compound; symmetry; system; functional; remark; result
cubic aluminum arsenide (AlAs); F-43m; 90° partial dislocation of Shockley type, Burgers vector 1/6⟨112⟩, line along ⟨110⟩, glide plane (111), core structure: glide set, with the single-period reconstruction, dipole array with cores 20 Å apart; r²SCAN; not checked against measurements; "minimum relative change in atomic Voronoi volume at the As core, relative to bulk -5.8 %; maximum change in atomic Voronoi volume relative to bulk at the As core 5.3 %"
wurtzite AlN with 16.7% Ga and 16.7% Gd on the cation sublattice; -; stress-free, one quasi-random Al32Ga8Gd8N48 cell; HSE; -; √(C_33^D/ρ) 8.06 km s⁻¹
interstitial O at the coincidence interface of RhAl(110) with O-terminated α-quartz SiO2(0001); -; one solute atom per 1.25 nm², matched at 10:6 surface cells, rotated by 0°, SiO2 strained by 0.9% and -1.1%; r²SCAN; "not checked against measurements; an idealized interface, with no sites tried inside the SiO2; the partner has distorted; the conductor would break within itself first; the fracture surfaces are metastable; the bare oxygen-rich face may have a lower form"; surface segregation energy of an interstitial solute from bulk RhAl onto the RhAl fracture surface (< 0 when bound) -3.71 eV
bare Ru(0001); -; "reaction [CH3S]* + Ru(tmm)(CO)3 → [CH3S]Ru(tmm)(CO)2* + CO (Ru(tmm)(CO)3 = tricarbonyl(trimethylenemethane)ruthenium) at a full inhibitor layer of methanethiol (bound by MeSH → CH3S* + ½ H2; 6.3 per nm²), 1.57 nm² cell"; optB88-vdW//r2SCAN+rVV10; not checked against measurements; reaction energy to the adsorbed products, relative to the separated reactants 1.33 eV
hexagonal tantalum nitride (TaN); P-6m2; F_i center, most stable site, F next to 3 Ta and 6 N, F taken from HF with release of H2; r2SCAN+rVV10 on rescaled r2SCAN geometries; not checked against measurements; "energy of solution ΔE_sol (ZPE not included) 3.63 eV; solution energy including r2SCAN zero-point energy 3.63 eV"
tetragonal tantalum phosphide (TaP); I4_1md; freestanding 1.14 nm thick membrane with (001) surface orientation, made, 8 atomic layers, unlike faces with the top one Ta-terminated; RPBE on rescaled r2SCAN geometries; this method missed its lab check on elements' work functions; work function Φ averaged over both faces 4.58 eV
rock-salt Al0.67Sc0.33N with 6.25% of the cations replaced by Zn and 2.08% of the N atoms removed for charge neutrality; -; stress-free, one quasi-random Al29Sc16Zn3N47 cell; r2SCAN+rVV10; -; "mean Bader charge on Al atoms 2.52 e; mean Bader charge on Sc atoms 1.89 e; mean Bader charge on Zn atoms 1.09 e; mean Bader charge on N atoms -2.27 e"
adsorbate-free amorphous HfO2; -; reaction Hf(hfac)* + Hhfac(g) → Hf(hfac)2* + H* (on O) at a top Hf atom (originally bonded to 5 O), 1.19 nm² cell; HSE06-D3(BJ)//r2SCAN+rVV10; "not checked against measurements; a state may be metastable; crowded by its periodic images; one patch of a glass that a learned potential made"; energy of reaction for ligand uptake -1.19 eV
HfZrO4; Pc; Cu on Hf's site, an ordered alloy, in its lowest form at each charge; HSE; not checked against measurements; "(2-/3-) charge transition level above the VBM 3.98 eV; pressure coefficient of the (-2/-3) charge transition level with respect to the valence band edge 44 meV/GPa; pressure coefficient of E_C − ε(-2/-3) -33 meV/GPa"
amorphous-phase InGaZnO4; -; "Ga atom (bonded to 4 O; 3.88 Å from the defect) at an O vacancy holding one H (charge -1; as H on metal; the missing O was bonded to 3 In and 1 Zn; nearest metals Zn at 1.5 Å, Zn at 1.7 Å, Zn at 1.8 Å, Zn at 2.4 Å and Zn at 3.2 Å)"; r²SCAN; "not checked against measurements; a learned potential made the glass; metals trap two of the electrons, and in HSE06 such forms are almost never as stable as charge +1; includes a lasting rearrangement of the glass; without the cell's charged background, about 0.2 eV higher per unit of positive charge; with the core hole its sign may differ"; "initial-state gallium 1s core-electron binding energy minus its mean value in the film without defects 0.03 eV; Ga 1s binding energy shift in the initial-state approximation, relative to the same atom without the defect 0.05 eV"
W (110), bare; -; "reaction TaCl5 → TaCl4* + Cl* at a full inhibitor layer of butanethiol (bound by BuSH → C4H9* + S* + ½ H2; 2.7 per nm²), less one molecule per cell,, 1.48 nm² cell"; rev-vdW-DF2//r2SCAN+rVV10; "not checked against measurements; the inhibitors move aside, over an unknown barrier"; reaction energy to the adsorbed products, relative to the separated reactants -2.79 eV
aqueous Si–N bond cleavage in Si(NHSiH3)2(OH)-NHSiH3 (Si3N4 cluster model) by H2O with the assistance of NH3; -; 3 further explicit waters, etchant at 1 mol/L, associative path; LC-ωPBE-D3(BJ)/SMD//B3LYP-D4; "this method missed its lab check; in ωB97M-V/SMD it lies below a neighboring minimum, so is no barrier from that side"; TS4 Gibbs energy ΔG referenced to the separate reactants at 25 °C (Si–N bond rupture) 40.4 kJ mol⁻¹
aluminum antimonide (AlSb); -; B_Al center, in the growth that favours it most, with chemical potentials relative to the elements of 0 eV for B and -0.48 eV for Al; r2SCAN+rVV10 with HSE06 band edges; "not converged with the cell's size; not checked against measurements"; ΔE_f(q = -1) with the Fermi energy at the VBM 3.44 eV
silicon (Si); -; N_i-Sb_Si complex, net spin 1 μB at charge +1 and 0 μB at charge 0; HSE; such energies were too low in their lab check; "vertical luminescence energy for conduction-band electron capture, initial defect charge +1 0.26 eV; vertical photoionization energy for hole emission from charge state +1 0.88 eV"
gaseous RhF3; -; name: rhodium trifluoride; binary-encounter-Bethe (BEB) theory on Hartree-Fock orbitals with an ωB97M-V threshold; "not checked against measurements; Hartree-Fock's electronic state may differ from DFT's"; "total EI cross section (12 eV) 0.00426 Å²; total EI cross section (15 eV) 0.0698 Å²; total EI cross section (20 eV) 0.758 Å²; total EI cross section (30 eV) 2.88 Å²; total EI cross section (50 eV) 5.20 Å²; total EI cross section (70 eV) 6.21 Å²"
gas-phase reaction CuCl(N2) → CuCl + N2; -; -; a collision-limit estimate on ωB97M(2)//PBE0-D3(BJ); not checked against measurements; "upper bound on log10(k∞/s⁻¹) at 200 °C 3.3; upper bound on log10(k∞/s⁻¹) at 300 °C 5.7; upper bound on log10(k∞/s⁻¹) at 400 °C 7.4"
wurtzite ZnO with Mg on 33.3% of the cation sites; -; (0001) film at 0% biaxial strain, one quasi-random Zn32Mg16O48 cell; r2SCAN+rVV10; not checked against measurements; "a-axis lattice parameter 3.239 Å; unit-cell parameter c 5.158 Å"
Ni(CO)4 adsorbate on a Ni/Si-terminated NiSi(010) slab (bulk axes b < a < c); -; -; rev-vdW-DF2; -; "shortest Ni_ads–Ni_surf distance 2.50 Å; nearest surface Si distance from adsorbate Ni 2.67 Å; nearest surface Si distance from adsorbate C 1.93 Å; nearest surface Ni distance from adsorbate C 1.93 Å; nearest surface Si distance from adsorbate O 1.72 Å; longest Ni-C bond length in the adsorbate 2.04 Å"
an adlayer of SiCl on Mo(321); -; 1.11 nm² cell; optB88-vdW//rev-vdW-DF2; at best metastable in rev-vdW-DF2; "average formation energy per adsorbate at a coverage of 0.9 nm⁻², relative to gas-phase SiH4, HCl and H2 -2.71 eV; average formation energy per adsorbate at a coverage of 2.7 nm⁻², relative to gas-phase SiH4, HCl and H2 -2.67 eV; average formation energy per adsorbate at a coverage of 3.6 nm⁻², relative to gas-phase SiH4, HCl and H2 -2.61 eV; average formation energy per adsorbate at a coverage of 5.4 nm⁻², relative to gas-phase SiH4, HCl and H2 -2.56 eV; average formation energy per adsorbate at a coverage of 10.8 nm⁻², relative to gas-phase SiH4, HCl and H2 -1.87 eV"
tetragonal Nb5Se4; I4/m; r2SCAN structure; PBEsol + Boltzmann transport with a constant relaxation time; the same calculation in r2SCAN missed its lab check on Hall coefficients for a constant mean free path; "ordinary R_H at 295 K (H ∥ a, low-field limit, negative if electron-like) -2.90 ×10⁻¹⁰ m³/C; low-field ordinary Hall coeff. (295 K, B ∥ c, n-type negative) -7.10 ×10⁻¹⁰ m³/C; ordinary Hall effect (OHE) coefficient averaged over orientations at 295 K (weak field, negative for electrons) -4.30 ×10⁻¹⁰ m³/C"
SiO2(101) (α-cristobalite) with a trimethylsilyl (TMS) coverage of 2.4 nm⁻², bound through O, and an OH coverage of 2.4 nm⁻²; -; etch step (*O)Si(CH3)3 + HCl(g) + H2O(g) → (*O)SiCl(CH3)2 + CH4(g) + H2O(g) (HCl replacing CH3, with H2O as the proton's relay), 1.63 nm² cell; HSE06-D3(BJ)//r2SCAN+rVV10; "r2SCAN+rVV10 missed its lab check on barriers; a higher saddle may lie on the way"; "activation barrier relative to the adsorbed state 2.44 eV; E_TS relative to the separated reactants 1.23 eV; reverse activation energy from the adsorbed products 2.96 eV"
non-crystalline In–Ga–Zn oxide with [In]:[Ga]:[Zn] = 5:1:6; -; "O atom (bonded to 1 In and 3 Zn; 2.57 Å from the defect) at an O vacancy (charge 0; the missing O was bonded to 2 In and 2 Zn; nearest metals In at 1.4 Å, Zn at 2.2 Å, Zn at 2.6 Å, Zn at 2.6 Å and In at 2.7 Å)"; HSE06 on r2SCAN geometries; "such values missed their lab check; a learned potential made the glass"; C_Q(¹⁷O) -1.61 MHz
gas-phase reaction NbH5⁻ → NbH4⁻ + H; -; -; ωB97M-V//ωB97X-D3(BJ); not checked against measurements; D(0 K) 2.32 eV
cubic diamond (carbon); -; Cl_i center, charge -1, no free-carrier scattering; HSE06 (partly with r2SCAN force constants) + T-matrix and Boltzmann transport; "the same calculation in r2SCAN missed its lab check on dopants that give free carriers; from a small supercell, whose images affect the defect strongly"; "lattice thermal conductivity at 300 K for a defect concentration of 1 × 10¹⁷ cm⁻³ 2600 W/m·K; lattice thermal conductivity (LTC) with 1 × 10^18 defects/cm^3 at T = 300 K 2430 W/m·K; κ_lat(300 K) at a defect concentration of 1×10¹⁹ cm⁻³ 1650 W/m·K; lattice contribution to the thermal conductivity at 300 K with 1 × 10²⁰ defects per cm³ 674 W/m·K; 300 K lattice thermal conductivity at a defect density of 1E21 cm-3 247 W/m·K"
tetragonal PbTiO3; P4mm; Mo on Ti's site; HSE; a further charge may be stable; "most positive thermodynamically stable charge state 2 e; q_min (lowest stable charge state) 0.00 e"
borophosphosilicate glass with three B and two P to 14 Si (modelled as Si28B6P4O75); -; one CO molecule, at one cell's lowest site, centred 3.05 Å from the nearest atom of the undisturbed glass, closest contact C to B 2.91 Å, at rest; r2SCAN+rVV10; the glass is a bond-switching model; "highest harmonic frequency from the guest-only partial Hessian 2180 1/cm; rigid-host harmonic frequency ω of guest mode 2 (in descending order of frequency) 190 1/cm; harmonic wavenumber ν̃ of the 3rd highest guest mode in a rigid glass matrix 140 1/cm; 4th highest guest harmonic frequency in the frozen-host approximation 120 1/cm; 5th highest guest harmonic frequency in the frozen-host approximation 70 1/cm; 6th highest guest harmonic frequency in the frozen-host approximation 50 1/cm"
Al3Ti; I4/mmm; off-center H on Al's site, the 2b Al site, D022 structure; PBEsol + defect scattering theory; not checked against measurements; isotropic average of the dilute-limit defect resistivity per at.% 11.2 μΩ cm per at.%
gas-phase reaction Al(CH3CH(CH2)CH3)2(hfac) → Al(CF2C(O)CHC(CF3)O)(CH3CH(CH2)CH3) + CH3CH(CH2F)CH3; -; hfac: hexafluoroacetylacetonate; RPBE//PBE0-D3(BJ); not checked against measurements; heat of reaction, ΔH, at 298 K 58.5 kJ mol⁻¹
gas-phase dissociative ionization e⁻ + GeMe3(NH2) → GeMe2(NH2) + CH3⁺ + 2 e⁻; -; -; PBE0-D3(BJ)//ωB97X-D3(BJ); not checked against measurements; thermodynamic energy threshold E_thr at 0 K 13.21 eV
the reaction CH3CH2CH* → CH3CH2C* + H* on Ru/Si-terminated CsCl-type RuSi(110); -; -; RPBE//rev-vdW-DF2; -; activation energy from the adsorbed reactant 0.25 eV
bare NiAl (110) substrate; -; intact adsorbed TiBr4, coverage 1.08 per nm²; r2SCAN on r2SCAN+rVV10 geometries; -; WF after adsorption 4.84 eV
gaseous Mo(SiH3)Cl4; -; -; ωB97X-D3(BJ); -; electric dipole moment 1.53 D